Q: What does r²SCAN+rVV10 give for Cs₂HfBi₂ [No. 72]?
A: The centre of gravity of the occupied Bi 6p states with respect to the top of the valence band is -1.67 eV.

Task: estimate the r²SCAN+rVV10 result for Rb2LiGdBr6 [Fm-3m].
Answer: centre of gravity of the occupied Br 4p states with respect to the top of the valence band -1.27 eV

Task: estimate the r²SCAN result for Al₄GeS₄ [No. 205].
Answer: centre of gravity of the occupied S 3p states with respect to the top of the valence band -3.08 eV

Task: estimate the r²SCAN+rVV10 result for K2Tl3InI6 [C2/m].
Answer: centre of gravity of the occupied In 5s states with respect to the top of the valence band -2.81 eV, n(In 5p) per atom summed over filled states 1.0, n(I 5p) per atom summed over filled states 5.4 and centre of gravity of the occupied I 5p states with respect to the top of the valence band -2.01 eV

Task: estimate the r²SCAN+rVV10 result for PbCuInCl₆ [No. 163].
Answer: centre of gravity of the occupied In 5s states with respect to the top of the valence band -7.93 eV, n(In 5p) per atom summed over filled states 1.4, n(Cl 3p) per atom summed over filled states 5.5 and centre of gravity of the occupied Cl 3p states with respect to the top of the valence band -4.21 eV

Task: estimate the r²SCAN+U+rVV10 result for Pb₂MnI₆ [No. 162].
Answer: centre of gravity of the occupied I 5p states with respect to the top of the valence band -1.69 eV

Q: What does r²SCAN+U give for CsSrPuCl₆ [No. 163]?
A: The centre of gravity of the occupied Cl 3p states with respect to the top of the valence band is -2.65 eV.

Q: What does r²SCAN give for β-AgBiSe₂?
A: The centre of gravity of the occupied Se 4p states with respect to the top of the valence band is -2.90 eV.

Task: estimate the r²SCAN+rVV10 result for Rb₃TlCl₆ [No. 14].
Answer: centre of gravity of the occupied Cl 3p states with respect to the top of the valence band -0.91 eV

Q: What does r²SCAN+rVV10 give for RbErZnTe₃ [No. 63]?
A: The centre of gravity of the occupied Te 5s states with respect to the top of the valence band is -10.64 eV, the n(Te 5p) per atom summed over filled states is 4.9 and the centre of gravity of the occupied Te 5p states with respect to the top of the valence band is -2.02 eV.

Q: What does r²SCAN give for Na₂Cr₂AsS₆ [No. 12]?
A: The centre of gravity of the occupied S 3p states with respect to the top of the valence band is -2.95 eV.

Task: estimate the r²SCAN+rVV10 result for Sr2SnSe2S2 [P21/m].
Answer: centre of gravity of the occupied S 3p states with respect to the top of the valence band -2.36 eV

Task: estimate the r²SCAN+rVV10 result for BaLaGaS₄ [No. 11].
Answer: centre of gravity of the occupied Ga 4s states with respect to the top of the valence band -8.06 eV, n(Ga 4p) per atom summed over filled states 1.8, n(S 3p) per atom summed over filled states 4.9 and centre of gravity of the occupied S 3p states with respect to the top of the valence band -2.08 eV

Task: estimate the r²SCAN+U+rVV10 result for Tl₂MnSnCl₆ [No. 148].
Answer: centre of gravity of the occupied Sn 5s states with respect to the top of the valence band -4.71 eV, n(Sn 5p) per atom summed over filled states 1.3, n(Cl 3p) per atom summed over filled states 5.5 and centre of gravity of the occupied Cl 3p states with respect to the top of the valence band -2.89 eV

Task: estimate the r²SCAN+rVV10 result for CaLaAgSe3 [P21/m].
Answer: centre of gravity of the occupied Se 4p states with respect to the top of the valence band -2.22 eV

Task: estimate the r²SCAN+rVV10 result for KNdTe2 [R-3m].
Answer: centre of gravity of the occupied Te 5p states with respect to the top of the valence band -1.53 eV